Calculated properties

Crystal  System  Theory  Remark  Result
CH3CHI adsorbed on Ir(111) precovered with 1.9 (MeCp) per nm²  1.61 nm² cell  RPBE//rev-vdW-DF2  the same calculation in rev-vdW-DF2 missed its lab check on clean surfaces  formation energy w.r.t. CH4(g) + HI(g) + H2(g) 2.32 eV
Al(CH3)2 on Al/Rh-terminated RhAl(110) with 11.9 preadsorbed F atoms/nm²  simulation cell of 1.01 nm² in the surface plane  RPBE//rev-vdW-DF2  the same calculation in rev-vdW-DF2 missed its lab check on clean surfaces; the surface itself rearranges; the layer rearranges into a lower form than its reference; an adsorbed state may be short-lived; the layer has a lower arrangement that the search missed; may include a further rebuilding of the surface  energy of formation from Al(s), CH4(g) and H2(g) -0.75 eV